Simulation summary

Within r²SCAN, InGaZnO4 in the R3m structure with 6.25% Se occupancy of the O positions (dopant density 3.1×10²¹ cm⁻³) (crystal with Ga and Zn in separate layers, periodic array of neutral dopants, site beside 1 Ga and 3 Zn, at the undoped r2SCAN lattice, site symmetry 3m, no spin-orbit coupling) (remark: not checked against measurements; another form is close in energy, and other methods may prefer it; the valence band edge is ill-defined) is found to have a computed mean energy of the lowest impurity band in the gap (above the valence band edge) of 0.21 eV, a computed bottom of the lowest impurity band in the gap (above the valence band edge) of 0.07 eV, a computed top of the lowest impurity band in the gap (above the valence band edge) of 0.69 eV, a filling of the lowest impurity band in the gap of 100 %, a share on Se of the lowest impurity band in the gap of 30 % and a share on Se's neighbors of the lowest impurity band in the gap of 18 %.

Te-doped 4H-SiC (P6₃mc, 3.0×10²¹ cm⁻³, 6.25% of C sites substituted) (periodic array of neutral dopants, site beside 4 Si (hexagonal), at the undoped r2SCAN lattice, site symmetry 3m, no spin-orbit coupling) was studied in r²SCAN (remark: not checked against measurements; another form is close in energy, and other methods may prefer it; the valence band edge is ill-defined), where its computed mean energy of the lowest impurity band in the gap (above the valence band edge) equals 0.30 eV, its computed bottom of the lowest impurity band in the gap (above the valence band edge) equals -0.69 eV, its computed top of the lowest impurity band in the gap (above the valence band edge) equals 1.09 eV, its filling of the lowest impurity band in the gap equals 100 %, its share on Te of the lowest impurity band in the gap equals 37 % and its share on Te's neighbors of the lowest impurity band in the gap equals 18 %.